Simulation summary

compound	space group	case	functional	remark	result
Hf₂NbCN	R3m	-	PBEsol	-	room-temperature resistivity 53.1 uOhm cm
Ba₂SiS₂Se₂	P2₁/m	-	PBEsol	-	low-frequency dielectric constant 11.8
In₃Al₄P₄As₃	R3m	external pressure of 3 GPa	HSE06	without LO-TO splitting	top zone-centre optical mode 475 cm⁻¹
CaPdO₃	C2/m	-	MACE-MPA-0 (machine-learned potential)	without LO-TO splitting	top zone-centre optical mode 589 cm⁻¹
CdY₂Ag	P4/mmm	(001) plane strained biaxially by -2.4%	MACE-MPA-0 (machine-learned potential)	without LO-TO splitting	top zone-centre optical mode 122 cm⁻¹
LaFBr₂	P6₃/mmc	+1.5% [112̄0] uniaxial strain	PET-MAD-S 1.6+D3(BJ) (machine-learned potential)	-	E(ε) − E(0) 1.378 meV per atom; longitudinal stress in uniaxial tension (+) or compression (−) 1.105 GPa
SrNb₂S₆	C2/m	-	PBEsol	-	cell volume per atom 25.0 Å3/atom
MgHg₇SSe₇	P3m1	-	PBEsol	-	calculated energy gap 0.00 eV
MgZn₂SSe₂	I4̄m2	(100) plane strained biaxially by +2%	r2SCAN	-	E(ε) − E(0) 6.382 meV per atom; average in-plane stress (σxx + σyy)/2 (tensile > 0) 2.298 GPa
BaP₂B₂O₇	R3̄m	-	PBEsol	-	hole effective mass (harmonic mean over directions) 2.056 m_e; shear modulus (VRH average) 63.40 GPa; Young's modulus E in the Hill approximation 158.6 GPa; Hill-averaged Poisson ratio 0.251; longitudinal wave speed cL in a polycrystal 7.046 km s⁻¹
MnAg₂	P4/nmm	-	PBEsol	not the ground state	lowest optical-branch frequency at the BZ center (negative for an imaginary mode) 67.56 cm⁻¹
Ca₄PAsBr₂	P2/m	-	PBEsol	-	shear sound speed (polycrystalline) 2.600 km s⁻¹; Debye temperature derived from elastic moduli 287.2 K
Sr₂Li₂SiGe	P4mm	-	r2SCAN	-	cell volume per atom 24.5 Å3/atom
GaAl₄N₂P₃	I4̄m2	biaxially strained by +1.6% in the (001) plane, cell otherwise fixed	HISS+SOC	-	calculated minimum direct band gap 1.080 eV; E(ε) − E(0) 7.403 meV per atom; average in-plane stress (σxx + σyy)/2 (tensile > 0) 4.609 GPa
ordered Mg₀.₆Zn₀.₄O	R3̄m	(0001) plane strained biaxially by +0.8%	HSE06	-	calculated energy gap 4.64 eV
HfNi2Si2	I4/mmm	+1% uniaxial strain along [001]	MS-B86bl	-	average DOS within approximately ±0.2 eV of the Fermi level 0.531 states/eV per atom; E(ε) − E(0) 0.683 meV per atom; longitudinal stress in uniaxial tension (+) or compression (−) 1.464 GPa
LaGaSe₂	P2₁	external pressure of 2 GPa	PBEsol	-	largest Ga–ligand distance in the first coordination shell 3.181 Å; volume change -3.030 %
VMo2W3	P4/mmm	-	PBEsol	-	bulk elastic modulus 290 GPa
TaIrRuAl	R3m	-	AM05	doubtful: it includes the strain energy of another functional's geometry	formation energy from the elements -0.62 eV/atom
Mg₄Pd₂GaAl	P6̄m2	-	PBEsol	-	formation energy from the elements -0.50 eV/atom
CaMnSi₂O₆	R3̄	-3% [112̄0] uniaxial strain	PBEsol+U	-	maximum spin magnetic moment on a single atom 4.638 Bohr magnetons
ScMn₅	F4̄3m	-	PET-OMat-S (machine-learned potential)	not the ground state	longitudinal wave speed cL in a polycrystal 5.344 km s⁻¹; shear sound speed (polycrystalline) 2.615 km s⁻¹; Debye temperature derived from elastic moduli 373.5 K
Mg3BN3	P4/mmm	-	DD-r2SCANH	-	calculated energy gap 1.96 eV
GaAl₂PAs₂	I4̄m2	(001) plane strained biaxially by +1.2%	r2SCAN	-	cell volume per atom 22.3 Å3/atom